{"compound": "gaseous RhCp(vtms)", "system": "name: (cyclopentadienyl)(vinyltrimethylsilane)rhodium", "method": "ωB97X-D3(BJ)", "shortest Rh-C distance (center to ligand) [Å]": 2.090, "longest Rh-C distance (center to ligand) [Å]": 2.270, "Cp-Rh-vtms angle [degrees]": 139}